Calculated properties

HfTiSi2 (Pmc21), -3% uniaxial strain along [010], other dimensions held by PBE → density of electronic states g(E) within roughly 0.2 eV on either side of the Fermi level 0.249 states/eV per atom
cubic ordered Si<sub>0.5</sub>Sn<sub>0.5</sub> (Pm-3m) by PBEsol → density of electronic states g(E) within roughly 0.2 eV on either side of the Fermi level 0.553 states/eV per atom, average Fermi velocity 13.17 10⁵ m/s
tetragonal Co<sub>4</sub>FePt<sub>3</sub> (I4/mmm) by r2SCAN+rVV10 (remark: doubtful) → spin polarisation near the Fermi level -70.51 %
hexagonal Y<sub>5</sub>Si<sub>3</sub>C (P6<sub>3</sub>/mcm) by r2SCAN → volume 22.2 A^3/atom